P(i) diffusion in TiSi2 (space group Cmcm) (at rest P takes a site of Si and pushes that atom out) was studied in r2SCAN+rVV10 on rescaled r2SCAN geometries (remark: not checked against measurements; the lowest interstitial has a host atom off its site, which may take a high barrier to reach; in the undisturbed crystal it would dissolve less, bind to vacancies more strongly and perhaps move faster; a lower path may have been missed; reaching this path from the most stable site may cost more), where its migration energy Em within the (010) plane excluding ZPE equals 1.43 eV and its activation energy for migration in the (010) plane including r2SCAN zero-point energy equals 1.42 eV.